H5BNCl in Cmc21 by r²SCAN+rVV10 -> B_0 15 GPa
Lu12TaSb3O28 in C2/m by r²SCANh -> magnetization M 0.00 Bohr magnetons per atom
manganese scandium oxide (MnSc2O4) in Imma by r2SCAN meta-GGA -> maximum local moment m_max 4.17 μB, magnetisation μ_0M 0.00 T, energy change from FM to the most stable non-FM ordering -23 meV per magnetic atom
orthorhombic LiGaSe2(010) surface by r2SCAN meta-GGA -> E_surf 0.41 J m-2